[harmonic transition-state theory on optB88-vdW//rev-vdW-DF2] elementary step cyclo[C(CH2CH3)CH2CH2CH2CH2]_ads → cyclo[C(CH2CH3)CH2CH2CH2CH]_ads + H_ads at the Si-terminated NiSi2(111) surface (remark: the same calculation in rev-vdW-DF2 missed its lab check on barriers): 200 °C forward rate constant, log10(k/s⁻¹) = -0.5, 300 °C forward rate constant, log10(k/s⁻¹) = 1.9, 400 °C forward rate constant, log10(k/s⁻¹) = 3.7, log10 of the reverse reaction rate per site in s⁻¹ at unit coverages and 300 °C = 4.1
[harmonic transition-state theory on optB88-vdW//rev-vdW-DF2] reaction cyclo[C(CCH)CCHCHCH]* → cyclo[C(C)CCHCHCH]* + CH* on Al/Ni-terminated NiAl(110) (remark: the same calculation in rev-vdW-DF2 missed its lab check on barriers): 200 °C forward rate constant, log10(k/s⁻¹) = -2.5, 300 °C forward rate constant, log10(k/s⁻¹) = 0.2, 400 °C forward rate constant, log10(k/s⁻¹) = 2.1, log10 of the reverse reaction rate per site in s⁻¹ at unit coverages and 300 °C = 5.8